Calculated properties

DFT (r2SCAN) predicts that SrIrF$_6$ (Fm$\bar{3}$m) has a net magnetization of 0.071 T.
r2SCAN+rVV10 gives KHf$_2$S$_4$ (P2/m) a bare plasma frequency ω$_{pl}$ of 3.04 eV, a v$_F$,rms of 5.28 ×10⁵ m/s, a figure of merit ρ$_{0λ}$ of 28.7 ×10⁻¹⁶ Ω m², a smallest intraband plasma frequency of 0.62 eV, a plasma frequency along the direction where it is highest of 3.75 eV and a figure of merit ρλ along the optimal transport axis of 18.5 ×10⁻¹⁶ Ω m².
hybrid DFT (HSE06) predicts that L11 PdPt has a calculated electronic band gap of 0.00 eV.
DFT (r2SCAN) gives Pd$_{12}$Cu$_6$Au (R$\bar{3}$) a N_4d(E$_F$) of Pd in states/(eV·Pd atom) of 1.33, a N_3d(E$_F$) of Cu in states/(eV·Cu atom) of 0.33 and a N_5d(E$_F$) of Au in states/(eV·Au atom) of 0.34.
r2SCAN with spin–orbit coupling gives BiGaF$_6$ (R$\bar{3}$) a spin splitting ΔE$_{VB}$ of 0.00 meV, a VB spin-splitting coefficient α of 0.00 eV Å, a spin splitting of the conduction band of 0.00 meV and a conduction band spin splitting parameter α$_c$ of 0.00 eV Å.
DFT (r2SCAN) predicts that BaAu2Ga2Sn (P-3m1) has an interband contribution to ε$_2$ at 0.5 eV of 59, an interband contribution to ε$_2$ at 0.75 eV of 66, an interband contribution to ε$_2$ at 1 eV of 45, an interband contribution to ε$_2$ at 1.25 eV of 36, an interband contribution to ε$_2$ at 1.5 eV of 25 and an interband contribution to ε$_2$ at 2 eV of 14.
DFT (r2SCAN) gives BaCdAsF (P4/nmm) a shear elastic modulus of 27.5 GPa, a modulus of elasticity of 69.6 GPa, a Poisson's coefficient ν of 0.27, a crystal density of 6.08 g/cm^3, a K of 48.5 GPa and a universal anisotropy index A^U of 0.49.
hybrid DFT (HSE06) predicts that CrVO$_3$ (P1) has a calculated electronic band gap of 2.47 eV.